DFT results

1. WF6 adsorbed on α-cristobalite SiO2(101) with 4.9 Si-CH3 per nm², molecular adsorbate, areal density 0.61 nm⁻²: ωB97M-V//r2SCAN+rVV10 (remark: not checked against measurements; at best metastable, as a reacted form is lower in r2SCAN+rVV10) adsorbate binding energy E_b (more negative = stronger binding) -0.26 eV
2. WF6 adsorbed on OH-terminated amorphous HfO2 (6.7 OH nm⁻²), molecular adsorbate, areal density 0.84 nm⁻²: r2SCAN+rVV10 (remark: not checked against measurements; partly dissociated, with a bond stretched by over 18%; one small patch, and a learned potential made the glass; a bond of the surface opens) adsorbate binding energy E_b (more negative = stronger binding) -1.95 eV
3. SiH(NMe2)3 adsorbed on fluorinated α-Al2O3(0001), with 15.3 bridging F per nm², molecular adsorbate, areal density 0.73 nm⁻²: HSE06-D3//r2SCAN+rVV10 (remark: not checked against measurements) adsorbate binding energy E_b (more negative = stronger binding) -0.60 eV
4. MoO2Cl2 adsorbed on Si(110), with one H on each top Si atom, coverage 0.80 per nm², intact: r2SCAN+rVV10 (remark: not checked against measurements; at best metastable, as a reacted form is lower in r2SCAN+rVV10) adsorbate binding energy E_b (more negative = stronger binding) -0.35 eV
5. H2S on a β-Si3N4(10-10) substrate with NH2 and NH areal densities of 4.5 and 4.5 nm⁻², respectively, molecular adsorbate, areal density 0.76 nm⁻²: RPA+rSE@PBEsol//r2SCAN+rVV10 (remark: not checked against measurements) adsorbate binding energy E_b (more negative = stronger binding) -0.37 eV
6. adsorbed HCOOH on Rh(111) with preadsorbed C at 4.0 atoms/nm², supercell area of 1.01 nm²: r2SCAN+rVV10//rev-vdW-DF2 (remark: the same calculation in rev-vdW-DF2 missed its lab check on clean surfaces; the slab's lower magnetic state isn't used) adsorption energy ΔE_ads (exothermic negative) -1.00 eV
7. CoCp(CO)2 adsorbed on bare NiSi(010), in the setting Pnma, whose b is the shortest axis, molecular adsorbate, areal density 0.89 nm⁻²: rev-vdW-DF2 (remark: not checked against measurements; may include a relaxation of the slab itself; partly dissociated, with a bond stretched by over 18%; the thin slab distorts; the surface is metastable, as it has a lower form; a bond of the surface opens) adsorbate binding energy E_b (more negative = stronger binding) -2.34 eV
8. ZrCl4 on the bare (110) surface of rutile TiO2, molecular adsorbate, areal density 0.87 nm⁻²: ωB97M-V//r2SCAN+rVV10 (remark: not checked against measurements; depends on the slab's thickness; at best metastable, as a reacted form is lower in r2SCAN+rVV10) adsorbate binding energy E_b (more negative = stronger binding) -2.41 eV
9. CH3NH2 adsorbed on the N termination of epsilon-TaN(10-11): RPBE//rev-vdW-DF2 (remark: the same calculation in rev-vdW-DF2 missed its lab check) adsorption energy ΔE_ads (exothermic negative) -1.25 eV, formation energy relative to CH4(g), NH3(g) and H2(g) -0.09 eV
10. SiCl4/m-ZrO2(-111), hydroxylated (terminal OH: 2.3 nm⁻², bridging OH: 2.3 nm⁻², H2O: 2.3 nm⁻²), molecular adsorbate, areal density 0.75 nm⁻²: HSE06-D3//r2SCAN+rVV10 (remark: not checked against measurements; at best metastable, as a reacted form is lower in r2SCAN+rVV10; a bond of the surface opens) adsorbate binding energy E_b (more negative = stronger binding) -1.72 eV
11. BCl3 adsorbed on hydroxylated bixbyite In2O3(111), with 3.4 bridging OH per nm², coverage 0.56 per nm², intact: ωB97M-V//r2SCAN+rVV10 (remark: not checked against measurements) adsorbate binding energy E_b (more negative = stronger binding) -2.58 eV
12. MoF6 adsorbed on Si-terminated tetragonal MoSi2(112) precovered with 16.9 Si per nm², 1.24 nm² cell: rev-vdW-DF2 (remark: this method missed its lab check on clean surfaces; the layer rearranges into a lower form than its reference; the layer has a lower arrangement that the search missed) adsorption energy ΔE_ads (exothermic negative) -2.27 eV
13. OH adsorbed at the bare (110) facet of NiAl, molecular adsorbate, areal density 1.08 nm⁻²: RPBE (remark: the same calculation in r2SCAN+rVV10 missed its lab check) adsorbate binding energy E_b (more negative = stronger binding) -3.25 eV
14. I* on Ru(0001) with 7.9 pre-adsorbed Cl* per nm², supercell area of 1.02 nm²: rev-vdW-DF2 (remark: this method missed its lab check on clean surfaces) adsorption energy ΔE_ads (exothermic negative) -1.92 eV, change in adsorption energy relative to the clean surface (positive = weaker binding) 1.78 eV
15. atomic S adsorbed on bare Mo(110), coverage 0.89 per nm²: RPBE (remark: the same calculation in r2SCAN+rVV10 missed its lab check) adsorbate binding energy E_b (more negative = stronger binding) -5.74 eV
16. AlMe3 adsorbed on GaN(0001), with H on three in four of the top Ga atoms, molecular adsorbate, areal density 0.95 nm⁻²: ωB97M-V//r2SCAN+rVV10 (remark: not checked against measurements; the slab has an unscreened polarization field; counts from the monomer, though the vapour can be largely dimers; a bond of the surface opens) adsorbate binding energy E_b (more negative = stronger binding) -1.68 eV
17. py adsorbed on a clean nickel (111) surface (py = pyridine), molecular adsorbate, areal density 1.20 nm⁻²: vdW-DF2 (remark: the same calculation in r2SCAN+rVV10 missed its lab check) adsorbate binding energy E_b (more negative = stronger binding) -0.25 eV
18. HCl on an otherwise clean Cu(110) surface, molecular adsorbate, areal density 0.93 nm⁻²: vdW-DF2 (remark: the same calculation in r2SCAN+rVV10 missed its lab check; at best metastable, as a reacted form is lower in r2SCAN+rVV10) adsorbate binding energy E_b (more negative = stronger binding) -0.20 eV
19. AlMe3 adsorbed on bare bixbyite Y2O3(111), molecular adsorbate, areal density 0.52 nm⁻²: RPA+rSE@PBEsol//r2SCAN+rVV10 (remark: not checked against measurements; counts from the monomer, though the vapour can be largely dimers) adsorbate binding energy E_b (more negative = stronger binding) -2.78 eV
20. MoCl5(ads) on Si0.5Ge0.5(100)-(2×1)-H, with two H per dimer, one on each atom, molecular adsorbate, areal density 0.82 nm⁻²: RPBE-D3//r2SCAN+rVV10 (remark: not checked against measurements; one random arrangement of the alloy; a bond of the surface opens) adsorbate binding energy E_b (more negative = stronger binding) -0.76 eV
21. tricarbonyl(2,3-dimethylbutadiene)ruthenium adsorbed on bare RuO2(110), coverage 0.85 per nm², intact: rev-vdW-DF2 (remark: the same calculation in r2SCAN+rVV10 missed its lab check) adsorbate binding energy E_b (more negative = stronger binding) -2.01 eV
22. PH3 adsorbed on bare wurtzite-phase ZnO(10-10), molecular adsorbate, areal density 0.75 nm⁻²: HSE06-D3//r2SCAN+rVV10 (remark: not checked against measurements) adsorbate binding energy E_b (more negative = stronger binding) -1.05 eV
23. SiH3F on tetragonal WSi2(112) with Si termination: RPBE//rev-vdW-DF2 (remark: the same calculation in rev-vdW-DF2 missed its lab check) adsorption energy ΔE_ads (exothermic negative) 0.09 eV, formation energy relative to HF(g), SiH4(g) and H2(g) -0.89 eV